Computed values

When zinc-blende cadmium telluride (-1% biaxial strain parallel to (110)) is calculated with PBEsol+D3, the hole eff. mass (directional harmonic avg.) is 0.132 m₀. As measured, unstrained CdTe (F-43m) has a hole mass of 0.72 m_e.
When zinc-blende BP (F-43m) (+2.4% uniaxial strain along [001]) is calculated with GFN1-xTB (tight binding), the hole eff. mass (directional harmonic avg.) is 0.233 m₀, the elastic strain energy is 5.596 meV/atom and the tension-positive uniaxial stress is 6.291 GPa.
When YKS₂ (R3̄m) is calculated with GGA-PBE, the hole eff. mass (directional harmonic avg.) is 0.559 m₀.
When Li2CaPbO4 (I-42m) is calculated with DFT-LDA, the hole eff. mass (directional harmonic avg.) is 3.211 m₀.